DFT results

Crystal	Space group	Case	Method	Energy difference ΔE with respect to the unstrained lattice [meV/atom]	avg. in-plane stress (+ = tension) [GPa]
MoK2Cl6	Fm-3m, #225	(111) in-plane biaxial strain of +2.25%	PET-OMat-S (machine-learned potential)	1.789	0.428